Q: What does HSE06 give for Cs$_2$Hg$_3$Pb$_2$S$_8$ (P$\bar{1}$)?
A: The calculated band gap is 2.0 eV.

Task: estimate the LDA result for CsYLuF$_7$ (Amm2) (remark: doubtful: it includes the strain energy of another functional's geometry).
Answer: formation energy -4.1 eV/atom

Task: estimate the r²SCAN result for ordered Ga$_{0.2}$Al$_{0.8}$P (I$\bar{4}$) (remark: doubtful).
Answer: electron effective mass 0.33 m_e

Task: estimate the PBEsol result for BaCaSbF (P4/nmm) (remark: doubtful).
Answer: static dielectric constant 17

Q: What does rSCAN give for Li$_2$GeSe$_3$ (Imm2) (-1% biaxial strain in the (001) plane)?
A: The energy relative to the unstrained cell is 0.818 meV/atom and the mean in-plane stress, positive in tension is -0.504 GPa.

Q: What does HSE06 give for Cu3Au-type Pt$_3$In (+1.6% biaxial strain in the (111) plane)?
A: The density of states within about 0.2 eV of the Fermi level is 0.582 states/eV per atom, the mean Fermi velocity is 4.894 10⁵ m/s, the energy relative to the unstrained cell is 8.069 meV/atom and the mean in-plane stress, positive in tension is 4.854 GPa.

Q: What does PBEsol give for HgMg2ZnSeTe3 (Amm2)?
A: The bulk modulus is 41 GPa.

Task: estimate the HSE06 result for LaYCuGe (Amm2).
Answer: formation energy -0.6 eV/atom